Formula & Space group & Case & Theory & Remark & Result \\
\hline
Si–O bond cleavage in Si(OH)3-OSi(NH2)3 (silicon oxynitride cluster model) by H2O in aqueous solution & - & 3 additional explicit water molecules, pure water, associative mechanism & r2SCAN-D4/SMD//B3LYP-D4 & this method missed its lab check; in ωB97M-V/SMD it lies below a neighboring minimum, so is no barrier from that side & Gibbs energy of the first transition state relative to the separated reactants (Si-O forms, 25 °C) 52.5 kJ/mol \\
hexagonal gallium(III) nitride & - & pair made of the N self-interstitial and Fe at the Ga position, charge 0, Cs symmetry, local vibrational mode: the highest of 4, mainly a stretch of N-N & PBEsol at r2SCAN's lattice & - & harmonic wavenumber 1280 cm-1 \\
bare Si(100), with buckled dimers (p(2×2)) & - & one impact of a neutral 25 eV Ar atom, incident at 75° from the normal, on a line that passes 1.56 Å from Si at the top and 1.55 Å from Si 0.7 Å below the top, slab at 0 K, at the moment of the greatest force on the projectile & RPBE on r2SCAN geometries & not checked against measurements; one trajectory, not a mean & potential energy (relative to the slab at rest and the projectile far away) 3.25 eV \\
(101) face of α-cristobalite (SiO2) bearing 4.9 single silanols (≡Si–OH) per square nanometre & - & reaction O-H* + Al(OMe)3 → O-Al(OMe)2* + MeOH (first ligand exchange), lateral cell size 1.63 nm² & transition-state theory on HSE06-D3(BJ)//r2SCAN+rVV10 & r2SCAN+rVV10 missed its lab check on barriers; the products lie above the transition state & log10 of the rate constant of crossing the barrier in s⁻¹ (from the adsorbed state, 100 °C) 9.4; log10 of the rate constant of crossing the barrier in s⁻¹ (from the adsorbed state, 200 °C) 9.8; log10 of the rate constant of crossing the barrier in s⁻¹ (from the adsorbed state, 300 °C) 10.0; log10 of the rate constant of crossing the barrier in s⁻¹ (from the adsorbed state, 400 °C) 10.2 \\
wurtzite CdS (P63mc) with Br on 6.25% of the S sites (1.2×10²¹ cm⁻³) & - & periodic array of neutral dopants, at the undoped r2SCAN+rVV10 lattice & DFT (r2SCAN) & the same calculation in HSE06 missed its lab check & change from spin-orbit coupling in the optical effective mass (undoped host with as many electrons in rigid bands) 0.0 % \\
SiH(CH3)3* → Si(CH3)3* + H* on acac-precovered Mo(110) (2.3 acac/nm²) & - & 1.75 nm² cell, acac: acetylacetonate & RPBE//rev-vdW-DF2 & the layer has a lower arrangement that the search missed; the clean surface's value is doubtful; the clean surface's cell may differ in width & energy of the transition state less that on the clean surface, both relative to the gas 1.06 eV \\
reaction Si2H6* → 2 SiH3* on Si-terminated C54-TiSi2(111) precovered with 15.4 F per nm² & - & lateral cell area: 1.36 nm² & harmonic transition-state theory on RPBE//rev-vdW-DF2 & the layer has a lower arrangement that the search missed; the surface itself rearranges; counts from the reactant's rearranged layer; the top may be too high, as its layer is in a higher form than the reactant's; may include a further rebuilding of the surface; only an estimate, as no saddle converged & log10 of the reaction probability per collision from the gas (300 °C, if the layer doesn't block it) -32.6 \\
indium zinc oxide (amorphous, 1 In per 5 Zn) & - & O atom (neighbours Zn at 1.96 Å (which has 4 O), Zn at 1.98 Å (4 O), Zn at 2.06 Å (5 O), In at 2.23 Å (6 O)), pristine, quenched model 3, 1 eV broadening, energies calibrated against the measured ZnO peak & LAK with a full core hole on r2SCAN geometries & not checked against measurements; a learned potential made the glass & peak cross-section of the O K-edge absorption (1st of 2 peaks) 0.88 Mb; peak cross-section of the O K-edge absorption (2nd of 2 peaks) 1.04 Mb \\
IGZO & No. 10 & pair made of a F interstitial and Li at the Zn position, cation-ordered cell, M = 1 μB at charge -1, M = 0 μB at charge -2 & DFT (r2SCAN) & the pair isn't bound at some charges & mass-weighted displacement ΔQ between the charge states (-1/-2) 3.48 amu^½ Å; largest displacement of an atom between the charge states (-1/-2) 0.45 Å \\
gas-phase dissociative ionization e⁻ + MnCp(CO)2(NH3) → MnCp(CO)2 + NH3⁺ + 2 e⁻ & - & - & B2GP-PLYP-D3(BJ)//ωB97X-D3(BJ) & not checked against measurements; the double hybrid and the other functionals disagree; a ground state's spin is unsure; spin-contaminated & thermochemical threshold energy at 0 K 11.86 eV \\
rearranged form of fluorinated α-Al2O3(1-102), with terminal F and bridging F, after replacing 2.5 O per nm² by 2 F each & - & reaction O(surface) + 2 HF(g) → 2 F(surface) + H2O(g), A = 1.22 nm² per surface cell & HSE06//r2SCAN+rVV10 & not checked against measurements; a rebuilt layer, which a real surface needn't reach & mean reaction energy (from zero up to this coverage) -1.57 eV; mean reaction energy (from 1.6 per nm² up to this coverage) -1.50 eV \\
reaction of adsorbed AlCl with adsorbed H to form adsorbed Al and adsorbed HCl on Rh(100) & - & - & harmonic transition-state theory on rev-vdW-DF2 & this method missed its lab check on barriers; freeing the products takes more than this barrier; only an estimate, as no saddle converged; a reactant or product has no intact minimum & log10 of the forward rate constant in s⁻¹ (200 °C, per site at unit coverages) -6.4; log10 of the forward rate constant in s⁻¹ (300 °C, per site at unit coverages) -3.0; log10 of the forward rate constant in s⁻¹ (400 °C, per site at unit coverages) -0.6 \\
gas-phase oxidative addition Pt(CH3)2(COD) + N2H4 → Pt(CH3)2(NH2)2(COD) & - & cod: 1,5-cyclooctadiene & r2SCAN-D4//ωB97X-D3(BJ) & the same calculation in ωB97M-V missed its lab check on activation energies; spin-contaminated & activation enthalpy at 298 K (from separated reactants, singlet path) 228.2 kJ/mol \\
polar orthorhombic (Pca21) ZrO2 with In on 6.25% of the cation sites and compensating vacancies on 1.56% of the O sites & - & epitaxial constraint: polar phase (111), biaxial strain 0%, orientation of lowest energy for this phase, 1 SQS, Zr30In2O63 & HSE06 on r2SCAN+rVV10 geometries & not checked against measurements & theoretical band gap (counting any defect levels) 5.0 eV \\
diffusion of the pair of substitutional Ti and a vacancy on Al sites along the Σ5 (310)[001] symmetric tilt grain boundary in L12 Al3Sc & - & - & RPBE & not checked against measurements; not relaxed in its magnetic state & migration barrier in the easiest direction minus the bulk's 0.67 eV; migration barrier in the easiest direction minus the bulk's, plus the segregation energy -1.46 eV \\
indium zinc oxide (amorphous, 2 In per 1 Zn) & - & O atom (bonded to 3 In and 1 Zn at 1.97 to 2.35 Å), pristine, quenched model 6 & LAK on r2SCAN geometries & such values missed their lab check; a learned potential made the glass & quadrupole coupling C_Q of ¹⁷O 5.15 MHz \\
Mg-Hf co-doped h-BN-like GaN (16.7% Mg, 16.7% Hf of cation sites), constrained to be planar & - & in-plane lattice fixed to that of wurtzite (0001) at -2% biaxial strain, one Ga32Mg8Hf8N48 special quasirandom structure & r2SCAN+rVV10 & not checked against measurements & lattice constant a 3.213 Å; lattice constant c 5.096 Å \\
bare Ni(111) & - & Mo atom (in Cl4Mo; bonded to 4 Cl, and to 3 Ni of the surface) of the adsorbed product of the step MoCl5 → MoCl4* + Cl*, coverage 1.20 per nm² & PBEsol ΔSCF on r2SCAN+rVV10 geometries & not checked against measurements; the product may have lower forms; about the mean of a spin-split line; less sure for a transition metal in a compound & core-level Mo 3d5/2 binding-energy shift (relative to Mo bonded to 6 C in gaseous hexacarbonylmolybdenum, after adding the adsorbate-free surface's work function) -1.43 eV \\
initially clean NiSi(010) (Pnma setting, b the shortest axis) after adsorption of 10.6 O/nm² & - & removal of one surface atom as NiO(g), A = 1.13 nm² per surface cell & rev-vdW-DF2//r2SCAN+rVV10 & not checked against measurements; a rebuilt layer, which a real surface needn't reach; an upper bound; the starting surface has a lower form & removal energy (at the easiest site found, with any ligands taken from the surface) 7.98 eV \\
bulk SnF4 & I4/mmm & etch reaction SnF4(s) + 2 C2H6(g) → SnF2(C2H5)2(g) + 2 HF(g) & r2SCAN+rVV10 & - & overall reaction energy per atom removed 3.21 eV \\
atomic H adsorbed on Al/Co-terminated CoAl(110) precovered with 6.6 CO per nm² & - & 0.91 nm² cell & r2SCAN+rVV10//rev-vdW-DF2 & the same calculation in rev-vdW-DF2 missed its lab check on clean surfaces; the slab's lower magnetic state isn't used & formation energy (against H2(g)) -0.55 eV; change in adsorption energy from the clean surface (positive if weaker) 0.30 eV \\
HF2⁻ attack on a SiF3-Ge(GeH3)3 cluster representing SiGe with Si–Ge bond rupture in aqueous medium & - & with 3 extra explicit water molecules and 1 M etchant, via an associative route & ωB97M-V/SMD//B3LYP-D4 & this method missed its lab check & Gibbs energy of the reactant complex relative to the separated reactants (25 °C) 22.6 kJ/mol; Gibbs energy of the first intermediate relative to the separated reactants (adduct, 25 °C) -9.1 kJ/mol; Gibbs energy of the second transition state relative to the separated reactants (Si-F forms and H transfer, 25 °C) 6.9 kJ/mol; Gibbs energy of the second intermediate relative to the separated reactants (adduct, 25 °C) -14.3 kJ/mol; Gibbs energy of the third intermediate relative to the separated reactants (with the bond broken and a new group on the center, 25 °C) -13.8 kJ/mol; Gibbs energy of the product complex relative to the separated reactants (25 °C) -124.7 kJ/mol \\
Ge(111), with one H on each top Ge atom & - & etch step (*Ge)3GeH + Br(g) → (*Ge)3Ge• + HBr(g) (Br• taking H), 1.25 nm² cell & HSE06-D3(BJ)//r2SCAN+rVV10 & this method missed its lab check on barriers; no saddle was found; semilocal DFT tends to lower or remove radicals' barriers & overall barrier (largest rise from any state to a later one, desorption included) 0.31 eV \\
SiN:H (Si-rich, amorphous, H content 13 at.%, model Si52N56H16) & - & one Ar atom, at one cell's bottleneck, in a ring of 8 Si and 5 N atoms, centred 1.39 Å from the nearest atom of the undisturbed glass, closest contact Ar to H 2.13 Å & r2SCAN+rVV10 & the glass is a bond-switching model & length of the hop over the barrier 4.3 Å; largest net move of an atom of the glass in the hop over the barrier 0.6 Å; barrier of that single hop from its shallower side (at coarser settings) 1.43 eV; barrier of that single hop from its deeper side (at coarser settings) 2.25 eV \\
wurtzite aluminum nitride & - & pair made of a N-site vacancy and Si at the Al position, total magnetic moment 0 μB for q = 0 and 1 μB for q = -1 & HISS & such values missed their lab check & relaxation energy (charge 0, from the geometry of charge -1) 0.88 eV; Huang Rhys factor (charge 0, from the geometry of charge -1) 17; effective phonon energy (charge 0, along the 0/-1 configuration coordinate) 45 meV; relaxation energy (charge -1, from the geometry of charge 0) 0.86 eV; Huang Rhys factor (charge -1, from the geometry of charge 0) 16; effective phonon energy (charge -1, along the 0/-1 configuration coordinate) 47 meV \\
indium gallium oxide (amorphous, 1 In per 5 Ga) & - & O atom (bonded to 3 Ga at 1.88 to 1.93 Å), pristine, quenched model 5 & LAK on r2SCAN geometries & such values missed their lab check; a learned potential made the glass & quadrupole coupling C_Q of ¹⁷O 6.43 MHz \\
cubic yttrium(III) oxide & - & pair made of N at the O position and Hf at the Y position, charge -1, spin 1/2, on the Y site with 6 O at a mean 2.28 Å, about C1 symmetry, nucleus: O with 4 Y at 2.21 to 2.28 Å, 4.15 Å from the atom with the most spin & hybrid DFT (HSE06) & - & principal ¹⁷O hyperfine value (smallest in size) -11.5 MHz; principal ¹⁷O hyperfine value (middle in size) -11.9 MHz; principal ¹⁷O hyperfine value (largest in size) -21.6 MHz; core-polarization part of the isotropic ¹⁷O hyperfine coupling 2.04 MHz \\
hafnium dioxide & No. 29 & pair made of the O self-interstitial and Si at the Hf position, charge +2, at a 3-fold site of O, C1 symmetry, local vibrational mode: the 4th highest of 4, mainly a stretch of O-O & DFT (r2SCAN) & its lab check passed, but had no case like this & harmonic wavenumber 836 cm-1; harmonic wavenumber (¹⁸O in place of ¹⁶O at both of the defect's O) 816 cm-1; harmonic wavenumber (¹⁸O in place of ¹⁶O at an O 1.49 Å from the defect's O) 814 cm-1 \\
clean Ru(0001) surface & - & band of the Ru-F stretch of F bonded to Ru and W (mixed with the skeletal bend at W bonded to five F and three Ru; one mode per cell) at the reacting site after the step WF6 → WF5* + F*, A_cell = 1.0 nm² & r2SCAN+rVV10 & such values missed their lab check in r2SCAN+rVV10; the product may have lower forms & harmonic wavenumber 321 cm-1 \\
amorphous Ga-Zn oxide (Ga:Zn = 1:1) & - & O atom (neighbours Ga at 1.85 Å (which has 3 O), Ga at 1.88 Å (4 O), Zn at 1.92 Å (3 O); 2.8 Å from the defect) at an O vacancy (charge 0; the missing O was bonded to 2 Ga and 2 Zn; nearest metals Zn at 1.7 Å, Ga at 1.8 Å, Ga at 1.8 Å, Zn at 2.6 Å and Zn at 3.1 Å) & r2SCAN with a full core hole & such values missed their lab check; a learned potential made the glass & shift of the onset of the O K-edge absorption (relative to the same atom without the defect) -0.36 eV; shift of the centroid of the O K-edge absorption (relative to the same atom without the defect) 0.05 eV \\
HZO & No. 7 & pair made of N at the O position and N at the O position, polar orthorhombic phase, Hf and Zr in alternate (001) planes, charge -1, spin 1/2, on the O site with 2 Hf and 1 Zr at a mean 2.11 Å and the O site with 2 Hf and 2 Zr at a mean 2.19 Å, about C1 symmetry, nucleus: N with 2 Zr at 2.09 to 2.20 Å and 2 Hf at 2.11 to 2.18 Å, part of the defect, 2.84 Å from the atom with the most spin & hybrid DFT (HSE06) & this charge is never the stable one & principal ¹⁴N hyperfine value (smallest in size) 2.84 MHz; principal ¹⁴N hyperfine value (middle in size) 2.87 MHz; principal ¹⁴N hyperfine value (largest in size) 13.1 MHz; core-polarization part of the isotropic ¹⁴N hyperfine coupling -3.32 MHz \\
V_O+H near the interface of the HfO2/SiO2/Si(001) stack & - & 0.1 Å into amorphous SiO2 from interface 1, the upper Si(001) face against SiO2 & HISS & one site in one model; a metastable level in HSE06; the same calculation in HSE06 missed its lab check & transition level above valence band of Si (+1/0) 1.03 eV; transition level above valence band of Si (0/-1) 1.10 eV \\